{"formula": "Cd2 In1 Na1 S4", "sg": "No. 121", "xc": "LMBJ", "reciprocal of the direction-averaged inverse hole effective mass [m₀]": 0.822}
{"formula": "Al1 As5 B2 Ga2", "sg": "No. 8", "case": "-1% biaxial strain in the (010) plane", "xc": "AK13", "reciprocal of the direction-averaged inverse hole effective mass [m₀]": 0.244}
{"formula": "Br2 H2 Hf2 Se1 Te1", "sg": "No. 6", "xc": "MGGAC", "reciprocal of the direction-averaged inverse hole effective mass [m₀]": 0.772, "optical transition energy (median) [eV]": 5.718}
{"formula": "Ag1 O1 Sc1 Se1", "sg": "No. 129", "xc": "GGA-PBEsol", "remark": "doubtful", "reciprocal of the direction-averaged inverse hole effective mass [m₀]": 0.538}
{"formula": "KInCl3", "sg": "R3", "xc": "r2SCAN+D3(BJ)", "reciprocal of the direction-averaged inverse hole effective mass [m₀]": 1.472}
{"formula": "Cl2 O1", "sg": "No. 141", "case": "at 1 GPa", "xc": "rev-vdW-DF2", "remark": "doubtful", "reciprocal of the direction-averaged inverse hole effective mass [m₀]": 1.642}
{"formula": "Ac1 Bi1 Cd2 O6", "sg": "No. 146", "case": "-2.4% biaxial strain in the (0001) plane", "xc": "r²SCAN", "remark": "doubtful", "reciprocal of the direction-averaged inverse hole effective mass [m₀]": 3.017}
{"formula": "Br2 I2 Sn1", "sg": "No. 15", "case": "at 1.5 GPa", "xc": "rev-vdW-DF2", "remark": "doubtful", "reciprocal of the direction-averaged inverse hole effective mass [m₀]": 0.617}
{"formula": "Al1 As1 Au2 Se4", "sg": "No. 82", "xc": "r²SCAN", "reciprocal of the direction-averaged inverse hole effective mass [m₀]": 0.458}
{"formula": "Hf1 S6 Sn2", "sg": "No. 162", "xc": "rev-vdW-DF2", "reciprocal of the direction-averaged inverse hole effective mass [m₀]": 0.550}
{"formula": "Al1 As3 Ga2", "sg": "No. 8", "xc": "mBJ", "reciprocal of the direction-averaged inverse hole effective mass [m₀]": 0.218}
{"formula": "ordered Hf0.8Zr0.2S2", "sg": "No. 12", "case": "+1.5% shear strain between [010] and [001]", "xc": "r2SCAN+D3(BJ)", "reciprocal of the direction-averaged inverse hole effective mass [m₀]": 0.783, "strain energy Es [meV per atom]": 0.860, "shear stress [GPa]": 0.827}